a free-standing (110) film of 7 cation layers cut from cubic (Fm-3m) ZrO2, bare, held to its symmetry / r²SCAN+rVV10 (remark: not checked against measurements; keeps its phase only while its symmetry is held) / spacing between cation layers 1 and 2 (counted from the surface, mean of both faces): 1.398 Å / spacing between cation layers 2 and 3 (counted from the surface, mean of both faces): 2.035 Å / spacing between cation layers 3 and 4 (counted from the surface, mean of both faces): 1.739 Å